Simulation summary

HSE06 gives Os on Sn's site in rutile SnO2 (space group P42/mnm) (charge +3, spin 1/2, about D2h symmetry, nucleus: Sn with 6 O at 2.03 to 2.18 Å, 3.24 Å from the atom with the most spin, mean of 2 alike) (remark: the isotropic part lacks core polarization) an isotropic ¹¹⁹Sn hyperfine coupling a of -479 MHz and an axial ¹¹⁹Sn hyperfine coupling b (A∥ = a + 2b) of -26.0 MHz.